Computed values

Zn, thin (101̄0)-oriented layer, about 11 Å thick, with Mg for the outermost Zn by PW91+SOC → density of states within about 0.2 eV of the Fermi level 0.319 states/eV per atom
intermetallic IrCuAl₂ (Cmme, No. 67) by PBE+rVV10L → density of states within about 0.2 eV of the Fermi level 0.083 states/eV per atom